formula  symmetry  functional  product of resistivity and electron mean free path along the least favourable axis [×10⁻¹⁶ Ω m²]
Pd4CuGaP  P4/mmm  r2SCAN  14.4